Crystal; Space group; Theory; E_form [eV/atom]
monoclinic ZnIn2GeN4; Pc, #7; r²SCAN; -0.20
RbInO; C2/m; r²SCAN; -1.23
trigonal Ru6Ga5Ge; P-3m1, #164; r²SCAN; -0.32
trigonal Li2ZrP2; P-3m1, #164; r²SCAN; -1.09
tetragonal Ta4GaSi; I422, #97; r²SCAN; -0.45
cubic Ho3ScO6; Ia-3, #206; r²SCAN; -3.90
LuPtSi; Pnma; r²SCAN; -1.27
monoclinic YCuTe2; P2/m, #10; r2SCAN+rVV10; -1.05